Q: What does r2SCAN give for Lu4Te3SeS3 in C2?
A: The average nearest-neighbor distance at the 7-coordinate Lu site is 2.913 Å.